At the DFT (PBE) level, AgAuNb2Sc2 (Cm, #8) (remark: without LO-TO splitting) shows a highest zone-center phonon of 267 cm-1.

At the MACE-MPA-0 (machine-learned potential) level, In4CuLi (I422, #97) (remark: without LO-TO splitting) shows a highest zone-center phonon of 346 cm-1.